DFT results

Al1 B3 N6 Sc2 (#156) by rev-vdW-DF2 => volume 10.6 Å³/atom